Calculated properties

At the DD-PBE0 on HSE06 geometries level, F on O's site next to Zr on Al's site in alpha-Al2O3 (space group R-3c) (charge -1, spin 1/2, about C1 symmetry, nucleus: Zr with 5 O at 2.06 to 2.37 Å and 1 F at 2.11 Å, part of the defect and with the most spin) (remark: hardly checked against measurements for such a metal; much of the isotropic part may be the PAW potential's error; the isotropic part is numerically unsure by about 3 MHz; the orbital term is left out, and may be large; the isotropic part lacks core polarization) shows an isotropic ⁹¹Zr hyperfine coupling a of 67.3 MHz. According to DFT-HSE06, a tungsten atom occupying a gallium lattice site in Ga$_{3}$AlP$_{4}$ (space group #215) (atomically ordered alloy) has a distance from the W atom to its nearest neighbour, P (charge +1) of 2.36 Å, a displacement of the W atom from the lattice site (charge +1) of 0.01 Å, a distance from the W atom to its nearest neighbour, P (charge 0) of 2.35 Å, a displacement of the W atom from the lattice site (charge 0) of 0.01 Å, a distance from the W atom to its nearest neighbour, P (charge -1) of 2.33 Å and a displacement of the W atom from the lattice site (charge -1) of 0.01 Å. At the DFT-r2SCAN level, Be impurity in NbC (space group #225) (element-rich limits at μ$_{i}$ = μ$_{i}$(pure element) or where a vacancy formation energy reaches zero, other compounds neglected) (remark: not checked against measurements; this route is in doubt) shows an equilibrium activation energy of diffusion as an interstitial, from its most stable site (Nb-rich) of 3.36 eV and an equilibrium activation energy of diffusion as an interstitial, from its most stable site (C-rich) of 3.30 eV. According to DFT-r2SCAN, the substitutional Mn-Cl pair (both on Cu sites) in Cu (space group #225) (108-site cell, d$_{pair}$ = 2.45 Å, site-to-site distance 2.53 Å, 4 host neighbors in common) has a change in the relaxation volume on pairing of 0.2 Å³, a largest displacement of a host atom of 0.14 Å, a Bader charge of Mn of 0.77 e, a shortest Mn-Cu distance of 2.53 Å, a displacement of Mn off the lattice site of 0.03 Å and a Bader charge of Cl of -0.64 e. At the ωB97M-V//ωB97X-D3(BJ) level, the gas-phase abstraction Cu(P(CH3)3)(acac) + O → Cu(P(CH2)(CH3)2)(acac) + OH (acac: acetylacetonate) (remark: this method missed its lab check on transition metals' reaction enthalpies) shows a reaction enthalpy at 298 K of -12.0 kJ/mol, a Gibbs energy of reaction at 100 °C and 1 bar of -19.3 kJ/mol, a Gibbs energy of reaction at 200 °C and 1 bar of -21.2 kJ/mol, a Gibbs energy of reaction at 300 °C and 1 bar of -23.2 kJ/mol and a Gibbs energy of reaction at 400 °C and 1 bar of -25.2 kJ/mol. According to r2SCAN+rVV10, a single Zn adatom on Rh(111) (remark: this method missed its lab check on barriers; the slab's magnetism may be an artefact) has a hopping diffusion barrier in the easiest direction of 0.107 eV. According to rev-vdW-DF2, an ordered monolayer of the carboxylic acid C12H24O3 (R-COOH → RCOO* + H*, R = 11-hydroxyundecyl, H* on a surface anion) on clean monoclinic ZrO$_{2}$(-111) (molecular coverage 2.25 nm⁻², 1 per periodic cell) (remark: this kind of calculation missed its lab check; such changes were mostly too negative) has a change in work function on coating (the step in the vacuum level, with no band bending) of -1.99 eV. According to RPBE//r2SCAN+rVV10, monoclinic WO$_{3}$ with 1.8 S-for-O substitutions per nm² on its originally clean (001) facet (1.08 nm² surface cell) has a shift of the vacuum level from the unmodified surface (against the potential deep in the slab) of -0.37 eV. At the DFT-r2SCAN level, molybdenum interstitial in amorphous La$_{2}$Si$_{2}$O$_{7}$ (net charge +2, mean of per-cell minimum-energy sites) (remark: this method missed its lab check; a learned potential made the glass) shows a distance from Mo to its nearest atom of 1.98 Å. At the DFT-HSE06 level, N_O near the SiO$_{2}$/Al$_{0.25}$Ga$_{0.75}$N polar-face interfaces (1.1 Å into amorphous SiO$_{2}$ from interface 1 (metal-polar Al$_{0.25}$Ga$_{0.75}$N(0001)/SiO$_{2}$), site bonded to 1 Al and 1 Si) (remark: one site in one model; this method missed its lab check) shows an isotropic N-14 hyperfine coupling of the atom with the most spin (charge state 0) of 25.7 MHz. At the DFT-r2SCAN level, a silicon atom occupying an indium lattice site paired with a magnesium atom occupying an indium lattice site in InP (charge 0, Cs symmetry, local vibrational mode: the 8th highest of 12 found about its light atoms, in a phonon gap) (remark: its lab check passed, but had no case like this; further local modes may be missing) shows an isotope shift of the harmonic wavenumber (³⁰Si in place of ²⁸Si at the defect's Si) of -1.3 cm-1 and an isotope shift of the harmonic wavenumber (²⁶Mg in place of ²⁴Mg at the defect's Mg) of -1.7 cm-1. According to rev-vdW-DF2, an ordered monolayer of the sulfonic acid C6H6O3S (R-SO3H → RSO3* + H*, R = phenyl, H* on a surface anion) on unfunctionalized GaN(10-10) (remark: not checked against measurements; a small difference, which magnifies errors) has a reaction energy per added molecule (on going from 2.43 to 3.04 per nm², negative if favourable) of -4.0 eV and a reaction energy per added molecule (on going from 3.04 to 4.06 per nm², negative if favourable) of -2.7 eV. At the DFT-HSE06 level, a Ge DB (three Ge back bonds) with the DB atom replaced by B near the HfO$_{2}$/Ge(001) interface (d = 0.6 Å into Ge, interface 2: lower Ge(001)/HfO$_{2}$) (remark: one site in one model; this method missed its lab check) shows a transition level above valence band of Ge (0/-1) of 0.58 eV. According to r2SCAN with HSE06 band edges, a bismuth atom occupying an yttrium lattice site in trigonal YOF (remark: spin-orbit coupling matters here, and is left out; the carriers may be the host's own; a charge may not be stable; the host's gap may be too narrow) has a transition level above valence band (+2/+1) of 0.98 eV and a transition level below conduction band (+2/+1) of 5.66 eV. At the rev-vdW-DF2 level, the band of the Si-O stretch of OH bonded to Si (mixed with the antisymmetric Si-N stretch of NH bonded to two Si; the lower in wavenumber of 2 such; 6 modes per cell) on (0001) surface of β-Si$_{3}$N$_{4}$ bearing 6.0 OH and 6.0 NH per square nanometer (cell area 1.5 nm²) shows a mean length of the stretching bonds of 1.645 Å. At the DD-PBE0 on HSE06 geometries level, a zirconium atom occupying a hafnium lattice site paired with an indium atom occupying a hafnium lattice site in m-HfO$_{2}$ (charge 0, spin 1/2, about C1 symmetry, nucleus: O with 2 Hf at 2.03 to 2.08 Å and 1 In at 2.09 Å, 2.72 Å from the atom with the most spin) shows an isotropic ¹⁷O hyperfine coupling a of -6.27 MHz, an axial ¹⁷O hyperfine coupling b (A∥ = a + 2b) of -5.44 MHz, a quadrupole coupling eQVzz/h of ¹⁷O of -2.56 MHz and a net spin on the atom (in its Voronoi cell) of 0.030 electrons. According to r2SCAN+rVV10//rev-vdW-DF2, the reaction Ir(CH2CHCHCH2)(Cp)* → Ir(CH2CHCHCH2)* + (Cp)* on Ir(211) precovered with 7.7 NH per nm² (surface cell area 1.82 nm²) (remark: the same calculation in rev-vdW-DF2 missed its lab check on clean surfaces' barriers; any barrier to entering the layer is left out) has an energy of the transition state relative to the gas-phase reactant of -1.48 eV. According to DFT-r2SCAN, an In atom (with a share of the trapped electrons; neighbours O at 2.16, 2.20, 2.21 and 2.39 Å; nearest metal Zn at 2.83 Å; 1.82 Å from the defect) at an O vacancy with one H 2.4 Å away (charge -1; as H on metal; the missing O was bonded to 2 In and 2 Zn; the metals nearest to the vacant site are In at 1.8 Å, Zn at 2.2 Å, In at 2.4 Å, Zn at 2.4 Å and Zn at 3.5 Å) in amorphous InZnO_x (In/Zn = 1/2) (remark: such values missed their lab check, which had only other elements; a learned potential made the glass; it may ionize in a larger cell; metals trap two of the electrons, and in HSE06 such forms are almost never as stable as charge +1) has a quadrupole coupling C_Q of ¹¹⁵In of 254 MHz and a field-gradient asymmetry η of 0.32. According to RPBE//rev-vdW-DF2, dissociation of adsorbed SiF$_{2}$CH$_{3}$ into SiFCH$_{3}$* and F* on Si-terminated Mo$_{5}$Si$_{3}$(110) has an activation barrier from the adsorbed reactant of 0.43 eV. At the DFT-r2SCAN level, an O atom (bonded to 1 In, 2 Ga and 1 Zn; 3.78 Å from the defect) at interstitial H (charge +1; as a hydroxyl; nearest metals Ga at 2.3 Å, Ga at 2.4 Å, Zn at 2.5 Å, Zn at 2.6 Å and Ga at 3.1 Å) in amorphous In-Ga-Zn oxide (In:Ga:Zn = 1:4:1) (remark: such values missed their lab check; a learned potential made the glass) shows a quadrupole coupling C_Q of ¹⁷O of -4.45 MHz and a field-gradient asymmetry η of 0.46. At the rev-vdW-DF2 level, the band of the O-H stretch of weakly hydrogen-bonded OH bonded to Si (the higher in wavenumber of 2 such; 3 modes per cell) at the reacting site before the step O-H* + MoCl5 → O-MoCl4* + HCl on α-cristobalite SiO2(101) with 4.9 single silanols per nm² (1.6 nm² cell) (remark: such values missed their lab check in r2SCAN+rVV10) shows a harmonic wavenumber (intensity-weighted mean) of 3622 cm-1. At the RPBE//rev-vdW-DF2 level, the reaction Ta((CH3)3CN)(HN(CH3)2)(N(CH3)2)(NH)* → Ta((CH3)3CN)(N(CH3)2)(NH)* + HN(CH3)2* on N-terminated ε-TaN(10-11) (remark: only an estimate, as no saddle converged) shows an activation barrier from the adsorbed reactant of 0.52 eV. According to HSE06 on r2SCAN geometries, an O atom (bonded to 1 In and 3 Zn; 3.45 Å from the defect) at an O vacancy holding one H (charge +1; as H on metal; the missing O was bonded to 3 In and 1 Zn; nearest metals In at 2.2 Å, In at 2.3 Å, Zn at 2.7 Å, In at 2.7 Å and Zn at 3.6 Å) in amorphous indium gallium zinc oxide with an atomic ratio of In:Ga:Zn = 10:1:1 (remark: such values missed their lab check; a learned potential made the glass) has a quadrupole coupling C_Q of ¹⁷O of -2.65 MHz. According to RPBE//rev-vdW-DF2, Pt(CH$_{2}$CCH$_{2}$)_ads → Pt_ads + CH$_{2}$CCH$_{2}$_ads on platinum (111) (remark: this method puts whole depositions too far uphill) has a reaction energy (each species adsorbed separately) of 0.38 eV. At the DFT-r2SCAN level, interstitial oxygen paired with substitutional phosphorus in Ge (expt. lattice, q = +1, sym. Cs) shows a bond length O-P (at the defect, 64-site cell, one k-point) of 1.570 Å and a net spin moment of 0 μB. At the HSE06 ΔSCF on r2SCAN+rVV10 geometries level, a Cl atom (bonded to Zr; accepting an H bond from O; one of 4 alike) of intact adsorbed ZrCl4 on OH-terminated MgO(111) with a bridging OH density of 13.1 nm⁻² (adsorbate coverage of 1.09 per nm²) (remark: its lab check passed, but had no case like this) shows a core-level Cl 2p3/2 binding energy (from the vacuum level of the adsorbate-free surface, calibrated to one measured line) of 200.60 eV. At the rev-vdW-DF2 level, CO$_{2}$ adsorbed on Ru(10-15) with an O precoverage of 14.8 nm⁻² (surface cell area 1.35 nm²) (remark: this method missed its lab check on clean surfaces; the search may have missed a lower arrangement of the layer) shows an adsorption energy (negative if bound) of -0.23 eV. According to LC-ωPBE-D3(BJ)/SMD//B3LYP-D4, the aqueous cleavage of the Ti-N bond of Ti(OOH)(OH)2-NHTi(OH)3 (a cluster model of titanium nitride in peroxide) by HCl (1 M pre-complexed etchant, +3 explicit H2O, new metal-ligand bond forms first) (remark: this method missed its lab check; includes the metal's uptake of water; the metal may hold too few waters; forms with a further bridge, which can be much lower, were left out) has a Gibbs energy of the reactant complex relative to the separated reactants (25 °C) of -57.9 kJ/mol, a Gibbs energy of the first transition state relative to the separated reactants (Ti-Cl forms, 25 °C) of -24.4 kJ/mol, a Gibbs energy of the intermediate relative to the separated reactants (with the bond whole and a new group other than water on the metal, 25 °C) of -30.7 kJ/mol and a Gibbs energy of the product complex relative to the separated reactants (25 °C) of -111.5 kJ/mol. At the DFT-r2SCAN level, a Ga atom (bonded to 4 O; 3.07 Å from the defect) at an O vacancy (charge 0; the missing O was bonded to 4 Ga; nearest metals Ga at 1.9 Å, Ga at 1.9 Å, Ga at 2.4 Å, Ga at 2.8 Å and Ga at 3.1 Å) in amorphous InGaO_x (In/Ga = 1/5) (remark: not checked against measurements; a learned potential made the glass; includes a lasting rearrangement of the glass; with the core hole its sign may differ) shows an initial-state Ga 1s binding-energy shift (relative to its element's mean in the defect-free film) of 0.33 eV and an initial-state Ga 1s binding-energy shift (relative to the same atom without the defect) of -0.09 eV. At the B2GP-PLYP-D3(BJ)//ωB97X-D3(BJ) level, the gas-phase dissociation RhCp(vtms)(CO) → Rh(vtms)(CO) + Cp (vtms: vinyltrimethylsilane) (remark: not checked against measurements) shows a bond dissociation energy at 0 K of 3.90 eV. According to LDA on r2SCAN+rVV10 geometries, an isolated slab with 6 metal-atom layers built from bulk P21/c Hf$_{0.5}$Zr$_{0.5}$O$_{2}$ in the (111) orientation (Hf and Zr in alternate planes, bare, doped with 1 Si for Hf per 49 Å² cell, dopants in the second cation layer) (remark: the same calculation in r2SCAN+rVV10 missed its lab check) has a segregation energy from the film's middle (negative if favorable) of -0.749 eV per Si. At the DFT-HSE06 level, an N dangling bond (backed by three Ga) with added OH near the interface of Si3N4 on the polar faces of GaN (depth 1.0 Å in the GaN, N-polar (000-1) face against Si$_{3}$N$_{4}$, interface 2) (remark: one site in one model; its depth differs with its charge; this method missed its lab check) shows an isotropic N-14 hyperfine coupling of the atom with the most spin (charge state +1) of 31.0 MHz.